Within DFT-PBEsol, B2PSb [R3m] (ε_[0001] = -3%, uniaxial) is found to have a mean transverse normal strain of 0.425 %.
alpha-NiS [P63/mmc] (-1.6% uniaxial strain along [1-100]) was studied in DFT-PBEsol, where its mean transverse normal strain equals 0.683 %.
alpha-MgH2 [P42/mnm] (+0.5% uniaxial strain along [110]) was studied in DFT-PBEsol (remark: doubtful), where its mean transverse normal strain equals -0.042 %.
Within DFT-PBEsol, tetragonal LaC2 [I4/mmm] (-1% uniaxial strain along [110]) is found to have a mean transverse normal strain of 0.171 %.
InGaN2 [R3m] (+1% uniaxial strain along [0001]) was studied in DFT-PBEsol, where its mean transverse normal strain equals -0.236 %.
Within r2SCAN+D3(BJ), GeSSe [P3m1] (-1% uniaxial strain along [0001]) is found to have a mean transverse normal strain of 0.084 %.
Within DFT-r2SCAN, ZrTe [P-6m2] (-1.2% uniaxial strain along [0001]) is found to have a mean transverse normal strain of 0.486 %.
Within DFT-PBEsol, B2AsSb [R3m] (+1.5% uniaxial strain along [0001]) is found to have a mean transverse normal strain of -0.176 %.